Calculated properties

PBEsol with ACBN0's U's predicts that AgCuCl2 (R3m) has an average p-shell U value of the most electronegative anion from the ACBN0 functional of 2.8 eV.
PBE with ACBN0's U's predicts that orthorhombic CdO₂Sr (Cmmm, no. 65) has an average p-shell U value of the most electronegative anion from the ACBN0 functional of 7.6 eV.